Crystal & Symmetry & System & Functional & Remark & Result \\
\hline
L12 Al$_{3}$Ti & Pm$\bar{3}$m, cubic & dilute-limit In incorporation & r2SCAN & it replaces Al & solution enthalpy at the solid solubility limit 0.63 eV; change in volume on solute incorporation 7.1 Å³ per solute atom \\
Al$_{3}$Ho$_{2}$Si$_{2}$ & C2/m, monoclinic & (001) slab, Si termination above Ho & r2SCAN & - & work function φ 3.81 eV \\
CuAu-ordered AlGaN$_{2}$ & - & nitrogen-site carbon & r²SCAN with HSE06 band edges & - & (-1/0) CTL above the VBM 1.51 eV; (-1/0) CTL below the CBM 2.65 eV \\
LN-type TiZnO$_{3}$ & - & oxygen-site fluorine, in the growth limit that most favours this defect & r²SCAN with HSE06 band edges & further charges may be stable & ΔH$_{f}$ (E$_{F}$ = E$_{VBM}$ + E$_{g}$/2) -0.73 eV \\
Cu$_{2}$HgSiSe$_{2}$S$_{2}$ & Pmn2$_{1}$, orthorhombic & random substitutional alloy & r2SCAN & - & V/N 20.8 Å³ per atom \\
rubidium fluorosulfite(001) slab & P2$_{1}$/m, #11 & top layer 2 O, then Rb, from the bulk band edges & r2SCAN & - & IP 6.38 eV \\
Rh$_{0.5}$Ni$_{0.5}$Al & Pm$\bar{3}$m, cubic & random substitutional alloy & r2SCAN & - & V/N 12.6 Å³ per atom \\
trigonal NbLiO$_{3}$ & - & niobium-site cobalt & r²SCAN with HSE06 band edges & further charges may be stable & zero-phonon line for electron capture in charge state -1 2.81 eV; E$_{rel}$ (e⁻ capture at q = -1) 0.77 eV; mean energy of the phonons coupled to electron capture by a center of charge -1 82 meV; HR factor S, lower limit (e⁻ capture, charge state -1) 9.4; configuration-coordinate crossing-point barrier for electron capture by the -1 charge state 1.33 eV; PL peak position for radiative electron capture by the -1 charge state 2.03 eV \\